Calculated properties

Calculations on a lead substitutional on aluminum (PbAl) (next to 1 As and 3 Sb) in trigonal Al3BiAsSb in P3m1, no. 156 (1 in 12) with MACE-MPA-0 (machine-learned potential) yield a substitution energy of 1.15 eV.

Calculations on a boron substitutional on carbon (BC) (site 1 of 5) in 15R-SiC in R3m, no. 160 (1 in 20) with PBE+D4 (remark: doubtful: it includes the strain energy of another functional's geometry) yield a substitution energy of 2.13 eV.

Calculations on a silicon substitutional on gallium (SiGa) (site 2 of 4) in monoclinic Ga2AlN2P in Cm, no. 8 (1 in 8) with DFT-LDA (remark: doubtful: it includes the strain energy of another functional's geometry) yield a substitution energy of 0.49 eV.

With DFT (PBEsol), we obtain for a gallium substitutional on tin (GaSn) in orthorhombic CuCrSnS4 in Imma, no. 74 (1 in 4) a substitution energy of -0.01 eV.

Calculations on an iron substitutional on aluminum (FeAl) in orthorhombic In2AlGaP2As2 in Fmm2, no. 42 (1 in 4) with AM05 (remark: doubtful: it includes the strain energy of another functional's geometry) yield a substitution energy of 2.27 eV.

With r2SCAN+D4, we obtain for an aluminum substitutional on mercury (AlHg) (next to 4 Te) in rhombohedral Cd2Hg2SeTe3 in R3m, no. 160 (1 in 8) (remark: doubtful: it includes the strain energy of another functional's geometry) a substitution energy of -0.39 eV.

Calculations on a lead substitutional on scandium (PbSc) in rhombohedral ScAlN2 in R-3m, no. 166 (under +2% of biaxial strain in the (0001) plane ({111} on the underlying cubic axes), 1 in 8) with DFT-LDA yield a substitution energy of 8.05 eV.

With DFT (PBE), we obtain for a silicon substitutional on indium (SiIn) in hexagonal In2GaAlO6 in P-6m2, no. 187 (1 in 6) a substitution energy of -0.83 eV.

Calculations on a copper substitutional on nickel (CuNi) (site 2 of 2) in orthorhombic CoNi3Si8 in Pmmm, no. 47 (1 in 6) with PET-OMat-S (machine-learned potential) yield a substitution energy of 1.70 eV.

With r2SCAN+rVV10, we obtain for a fluorine substitutional on carbon (FC) in delta-WC (1 in 18) a substitution energy of 1.08 eV.

Calculations on a gallium substitutional on aluminum (GaAl) in MoAlB MAB phase (1 in 10) with DFT (PBEsol) yield a substitution energy of 0.33 eV.

Calculations on Ta substituting for Nb in NbSiAs in P4/nmm (1 in 8) with PET-OMat-S (machine-learned potential) yield a substitution energy of 0.28 eV.

With r2SCAN meta-GGA, we obtain for an iodine substitutional on tellurium (ITe) in pyrite-type RuTe2 (1 in 16) a substitution energy of 0.95 eV.

With DFT (PBE), we obtain for a gallium substitutional on aluminum (GaAl) in monoclinic Sc2InAlN4 in C2/m, no. 12 (1 in 4) a substitution energy of 2.07 eV.

With DFT (PBE), we obtain for a germanium substitutional on gallium (Ge_Ga) in cubic V6GaSi in Pm-3, no. 200 (1 in 4) (remark: doubtful: it includes the strain energy of another functional's geometry) a substitution energy of -0.66 eV.

With DFT (PBE), we obtain for a selenium substitutional on arsenic (SeAs) in tetragonal NaMgAs in P4/nmm, no. 129 (1 in 8) a substitution energy of -0.08 eV.

Calculations on a magnesium substitutional on tin (MgSn) in NaCl-type SnSb (1 in 16) with DFT (PBEsol) yield a substitution energy of -0.19 eV.

Calculations on a strontium substitutional on barium (SrBa) (site 2 of 2) in trigonal Ba3Zr2HfO9 in P-3m1, no. 164 (1 in 6) with MS2 (remark: doubtful: it includes the strain energy of another functional's geometry) yield a substitution energy of 0.30 eV.

With r2SCAN meta-GGA, we obtain for an aluminum substitutional on lithium (AlLi) in hexagonal antiperovskite LiBa3N (1 in 6) a substitution energy of -0.08 eV.

With DFT (PBEsol), we obtain for a magnesium substitutional on scandium (MgSc) in hexagonal Laves phase ScOs2 (1 in 12) a substitution energy of 1.48 eV.

With PBEsol+D3(BJ), we obtain for a bismuth substitutional on tellurium (BiTe) in rhombohedral TlGaSeTe in R3m, no. 160 (1 in 7) (remark: doubtful: it includes the strain energy of another functional's geometry) a substitution energy of 0.86 eV.

With MACE-MPA-0+D3(BJ) (machine-learned potential), we obtain for a chlorine substitutional on iodine (ClI) (5-fold site) in orthorhombic Cs2Nb2I3Br3 in Amm2, no. 38 (1 in 9) a substitution energy of -0.67 eV.

Calculations on Ge substituting for P in Al2AsP in P-4m2 (1 in 8) with TPSS (remark: doubtful: it includes the strain energy of another functional's geometry) yield a substitution energy of 2.36 eV.

Calculations on a phosphorus substitutional on carbon (PC) in trigonal Si5C in P3m1, no. 156 (1 in 4) with DFT (PBEsol) (remark: doubtful: it includes the strain energy of another functional's geometry) yield a substitution energy of -2.15 eV.